Calculated properties

Compound & System & Theory & Remark & Result \\
\hline
Si(100)-(2×1), with one H on each dimer atom & one impact of a neutral 25 eV Kr atom, incident along the normal, on a line that passes 1.92 Å from Si 1.2 Å below the top and 0.14 Å from Si 2.5 Å below the top, slab at 0 K, at the moment of the greatest force on the projectile & r2SCAN molecular dynamics & the slab is thin for this impact; one trajectory, not a mean & instantaneous penetration depth of the projectile from the topmost host atom (negative above it) 0.89 Å \\
rearranged form of bare monoclinic HfO2(001) & one impact of a neutral 25 eV Ar atom, incident along the normal, aimed at a point 0.1 Å from the highest Hf atom, on a line that passes 1.72 Å from O at the top and 0.10 Å from Hf 0.9 Å below the top, slab at 0 K, depths below the host's highest atom, negative above it & r2SCAN molecular dynamics & one trajectory, not a mean & projectile depth position (t = 39.9 fs) -0.95 Å; projectile depth position (t = 48.6 fs) -1.52 Å; projectile depth position (t = 57.1 fs) -2.08 Å; projectile depth position (t = 65.6 fs) -2.64 Å \\
(2×1)-reconstructed Si₀.₅Ge₀.₅(100) surface with every dimer atom capped by a single Cl & one impact of a neutral 50 eV Kr atom, incident along the normal, on a line that passes 0.53 Å from Cl 2.0 Å above the top and 1.22 Å from Ge at the top, slab at 0 K, depths below the host's highest atom, negative above it & r2SCAN molecular dynamics & the slab is thin for this impact; one trajectory, not a mean & projectile depth position (t = 35.6 fs) -2.68 Å; projectile depth position (t = 48.1 fs) -2.24 Å; projectile depth position (t = 110 fs) -0.47 Å; projectile depth position (t = 201.1 fs) -0.52 Å; projectile depth position (t = 297.1 fs) -2.14 Å; projectile depth position (t = 417.1 fs) -4.49 Å \\
monolayer MoS₂ & one impact of a neutral 25 eV Ne atom, incident along the normal, aimed at a point 0.1 Å from the highest Mo atom, on a line that passes 1.77 Å from S at the top and 1.80 Å from S at the top, slab at 0 K, depths below the host's highest atom, negative above it & r2SCAN molecular dynamics & one trajectory, not a mean & projectile depth position (t = 0.8 fs) -2.72 Å; projectile depth position (t = 5 fs) -2.07 Å; projectile depth position (t = 9.3 fs) -1.42 Å; projectile depth position (t = 13.8 fs) -0.78 Å; projectile depth position (t = 19.2 fs) -0.15 Å; projectile depth position (t = 24.5 fs) 0.17 Å \\
pristine (100) facet of TiN & one impact of a neutral 5 eV H atom, incident along the normal, aimed at a point 0.1 Å from the highest Ti atom, on a line that passes 0.10 Å from Ti 0.2 Å below the top and 0.10 Å from N 2.2 Å below the top, slab at 0 K, depths below the host's highest atom, negative above it & r2SCAN molecular dynamics & one trajectory, not a mean; leaves out the loss to the electrons, which may be larger & projectile depth position (t = 11 fs) -2.22 Å \\